DFT-PBEsol gives tetragonal Co1 Ni1 Ti1 Zn1 (space group I4̄m2) an atomic volume of 12 Å³/atom.

DFT-r2SCAN predicts that Ca2Co3O5 (space group Cmmm) has an atomic volume of 12 Å³/atom.

SOGGA predicts that monoclinic Au1 Br4 Na5 (space group C2/m) has an atomic volume of 26 Å³/atom.

DFT-PBEsol predicts that tetragonal Ga2 Ni5 Sb1 (space group I4/mmm) has an atomic volume of 12 Å³/atom.

DFT-PBEsol gives cubic Be6 Mn8 O24 S1 Se1 Si6 (space group P23) (remark: not the ground state) an atomic volume of 12 Å³/atom.

DFT-HSE06 gives tetragonal Al1 In1 N2 (space group P4/mmm) an atomic volume of 11 Å³/atom.

DFT-r2SCAN predicts that monoclinic Hg4 S1 Se1 Te6 Zn4 (space group Cm) has an atomic volume of 30 Å³/atom.

PET-MAD-S 1.6 (machine-learned potential) predicts that CuClI (space group P-1) has an atomic volume of 27 Å³/atom.

DFT-r2SCAN predicts that tetragonal C4 Nb1 Ta2 Ti1 (space group P4/mmm) has an atomic volume of 11 Å³/atom.

PET-OMat-S (machine-learned potential) gives tetragonal Cu2 Mn1 Ni1 (space group P4/mmm) an atomic volume of 12 Å³/atom.

DFT-PBEsol gives orthorhombic Au1 Ca3 Pd2 (space group Cmmm) an atomic volume of 22 Å³/atom.

DFT-PBEsol predicts that rhombohedral Cd1 Hg1 S2 (space group R3m) has an atomic volume of 25 Å³/atom.

DFT-PBEsol predicts that monoclinic Al12 Mo1 Nb2 (space group Cm) has an atomic volume of 17 Å³/atom.

PET-OMat-S (machine-learned potential) predicts that tetragonal Au1 Ni2 Zn1 (space group I4/mmm) has an atomic volume of 13 Å³/atom.

HISS predicts that monoclinic Al6 Cu1 Ni1 Rh4 (space group C2/m) has an atomic volume of 13 Å³/atom.

r2SCAN+D3(BJ) predicts that monoclinic S4 Sn1 Zr1 (space group C2/m) has an atomic volume of 23 Å³/atom.